Computed values

r2SCAN+U predicts that CeFe2F8 in Cm has a cell volume per atom of 13.1 Å³/atom.

r2SCAN predicts that CCeKO₇P in P2₁, monoclinic has a cell volume per atom of 14.4 Å³/atom.